{"formula": "surface reaction SiBr2I(ads) → SiBrI(ads) + Br(ads) on ScSi(010) with mixed Sc/Si termination (c < a < b)", "xc": "rev-vdW-DF2", "remark": "further bonds break past the saddle", "TS Br···Si distance (bond cleavage) [angstrom]": 2.83, "magnitude of the imaginary frequency at the transition state in the rigid-slab approximation [cm^-1]": 59, "net Bader charge of the adsorbate at the transition state [e]": -1.21, "zero-point energy correction to the forward activation energy [eV]": -0.01}
{"formula": "clean In0.5Ga0.5As(110) surface after uptake of 11.0 Cl atoms/nm²", "case": "removal of one surface atom as GaCl3(g), cell area 1.46 nm²", "xc": "RPBE//r2SCAN+rVV10", "remark": "not checked against measurements; a rebuilt layer, which a real surface needn't reach; an upper bound; the alloy is an ordered stand-in", "energy required for removal at the least strongly held site found, any ligands being taken from the surface [eV]": 0.44}
{"formula": "amorphous Ga-Zn-O with Ga:Zn = 5:1", "case": "Ga atom (bonded to 4 O and 1 H; to 4 O without the defect; 1.76 Å from the defect) at interstitial H (charge -1; as H on metal; nearest metals Zn at 1.6 Å, Ga at 1.8 Å, Ga at 2.7 Å, Ga at 2.8 Å and Ga at 2.8 Å)", "xc": "HSE06 on r2SCAN geometries", "remark": "such values missed their lab check; a learned potential made the glass; usually not the lowest form at this charge", "⁷¹Ga quadrupolar coupling constant C_Q [MHz]": 15.6}
{"formula": "ZnSe", "case": "In–Cl complex (In_Zn–Cl_Se), charge 0, atom: In with 3 Se at 2.72 to 3.08 Å, 1 Zn at 2.74 Å and 1 Cl at 2.94 Å, part of the defect", "xc": "HSE06 ΔSCF on r2SCAN geometries", "remark": "such values missed their lab check, which had only other elements", "In 3d XPS chemical shift vs. In on the Zn site (q = +1) [eV]": -1.26}
{"formula": "alpha-quartz SiO2", "sg": "P3_221", "case": "Si-site Ag (Ag_Si), spin magnetic moments of 1 and 0 μB in charge states 0 and -1, respectively", "xc": "HSE", "transition level ε(0/-) measured from the VBM [eV]": 2.24, "transition level ε(0/-) measured down from the CBM [eV]": 5.58}
{"formula": "CaTiO3 perovskite (2 Nd_Ca + 1 Ca vacancy per 8 f.u.)", "case": "lowest-energy arrangement found, fully relaxed cell, space group Pmm2, pseudocubic a ≤ b ≤ c", "xc": "GGA-PBEsol", "remark": "not checked against measurements", "unit cell parameter a [angstrom]": 3.799, "b lattice parameter [angstrom]": 3.810, "c lattice parameter [angstrom]": 3.865, "volume per formula unit [Å3]": 55.95}
{"formula": "MgF2", "sg": "P4_2/mnm", "case": "rutile-type, pulled along [001] with all other stress components at zero", "xc": "r²SCAN", "remark": "past the first instability in r2SCAN", "true stress at 35% elongation [GPa]": 24.3, "true stress at 37.5% elongation [GPa]": 24.1, "true stress at 40% elongation [GPa]": 23.7}
{"formula": "hydroxylated m-HfO2(-111) surface with terminal OH, bridging OH and H2O coverages of 2.3, 2.3 and 2.3 nm⁻²", "case": "N atom (in C4H13N2Si; bonded to 2 C and Si, and to Hf of the surface) of the adsorbed product of the step O-H* + SiH(NMe2)3 → O-SiH(NMe2)2* + HNMe2, coverage 0.76 × 10¹⁴ cm⁻²", "xc": "HSE06 ΔSCF on r2SCAN+rVV10 geometries", "remark": "not checked against measurements; the product may have lower forms", "N 1s core-electron binding energy shift (ΔCEBE) from N attached to 2 C and one Si in gaseous (Me2N)3SiH [eV]": -0.05}
{"formula": "GaP", "sg": "F-43m", "case": "recoiling P atom, 14.3 eV transferred to an atom coordinated to 4 Ga, single event, 144 atoms per cell, 0 K, initial momentum along [0.75 0.4 1], 54° off the direction to a bonded atom, P lying 3.6 Å downrange at a lateral offset of 1.3 Å", "xc": "RPBE on r2SCAN geometries", "remark": "not checked against measurements", "maximum potential energy along the trajectory relative to the perfect crystal [eV]": 11.15}
{"formula": "4H-SiC", "sg": "P6_3mc", "case": "vacancy–As complex (Vac_Si–As_Si), h and k Si sites, moment 3 μB for q = 0 and 2 μB for q = -1, metastable structure for q = -1", "xc": "DD-r2SCAN", "remark": "the same atoms are lower as another defect; the spin is unsure; such values missed their lab check", "structural relaxation energy of the q = 0 state from the atomic positions of the q = -1 state [eV]": 0.35, "Huang–Rhys factor for lattice relaxation after the charge-state change -1 → 0, evaluated in charge state 0": 5.5, "effective phonon frequency ħΩ for charge state 0 in the 0/-1 configuration coordinate diagram [meV]": 56, "structural relaxation energy of the q = -1 state from the atomic positions of the q = 0 state [eV]": 0.30, "Huang–Rhys factor for lattice relaxation after the charge-state change 0 → -1, evaluated in charge state -1": 4.6, "effective phonon frequency ħΩ for charge state -1 in the 0/-1 configuration coordinate diagram [meV]": 55}
{"formula": "amorphous 1:2:1 indium-gallium-zinc oxide", "case": "Ga atom (bonded to 4 O; 2.72 Å from the defect) at interstitial H (charge -1; as H on metal; nearest metals Ga at 1.6 Å, Ga at 2.7 Å, Ga at 2.9 Å, Zn at 3.2 Å and Zn at 3.4 Å)", "xc": "r²SCAN", "remark": "such values missed their lab check; a learned potential made the glass; usually not the lowest form at this charge", "⁷¹Ga quadrupolar coupling constant C_Q [MHz]": -16.1, "EFG asymmetry parameter η": 0.50}
{"formula": "stepped V(110) surface with a single Bi adatom at a close-packed step", "xc": "GGA-PBEsol", "remark": "the adatom is metastable, as it's lower once it enters or rearranges the surface", "step attachment energy at the ascending step edge, relative to the terrace (negative if bound to the step) [eV]": -0.758}
{"formula": "p(2×2)-reconstructed clean Ge(100) with buckled dimers", "case": "one impact of a neutral 50 eV Ar atom, incident along the surface normal, impact point 0.1 Å from the centre of the widest gap among the topmost atoms, path 1.88 Å from Ge at 1.6 Å below the top and 0.26 Å from Ge at 3.0 Å below the top, substrate at 0 K, snapshot at maximum force on the projectile", "xc": "r²SCAN", "remark": "not checked against measurements; one trajectory, not a mean", "E_pot relative to the resting slab plus the isolated projectile [eV]": 33.23}
{"formula": "Ge–O bond cleavage in GeF3-OSiH3, a cluster model of oxidized SiGe, via acidic hydrolysis with H3O⁺ in aqueous solution", "case": "plus 3 explicit H2O, etchant conc. 1 M, proceeding associatively on a path other than the lowest found", "xc": "PBE0-D3(BJ)/SMD//B3LYP-D4", "remark": "this method missed its lab check; rough, as a constrained structure stands in for a saddle; the vibrations don't confirm a saddle", "overall free-energy barrier ΔG‡ (25 °C, largest climb from the reactants or any earlier minimum) [kJ/mol]": 52.1}
{"formula": "amorphous In-Ga-O with In:Ga = 2:1", "case": "O atom (neighbours Ga at 1.90 Å (which has 4 O), In at 2.13 Å (5 O), In at 2.29 Å (6 O); 2.23 Å from the defect) at an O vacancy (charge +1; the missing O was bonded to 2 In and 1 Ga; nearest metals In at 2.0 Å, Ga at 2.0 Å, In at 2.0 Å, In at 3.5 Å and In at 3.9 Å)", "xc": "r²SCAN", "remark": "not checked against measurements; a learned potential made the glass; the structure isn't a minimum in HSE06; it may ionize in a larger cell; this form is never the stable one in HSE06", "¹⁷O isotropic hyperfine coupling constant [MHz]": -46.8, "principal ¹⁷O HFCC (smallest in magnitude) [MHz]": -38.0, "¹⁷O hyperfine coupling Ayy (intermediate-magnitude principal value) [MHz]": -38.1, "largest-magnitude principal value of the ¹⁷O hyperfine tensor [MHz]": -64.4}
{"formula": "bare Al(111)", "case": "band of the symmetric C-H stretch of CH3 bonded to Si (2 modes per cell) at the reacting site after the step SiMe3* → SiMe2* + Me* (earlier: SiMe3(NMe2) dissociates at its bond to NMe2), 1.1 nm² cell", "xc": "r2SCAN+rVV10", "remark": "the product may have lower forms", "avg. bond length (stretching bonds) [angstrom]": 1.096, "Cartesian interatomic force constant along the bond [eV/Å²]": 29.7}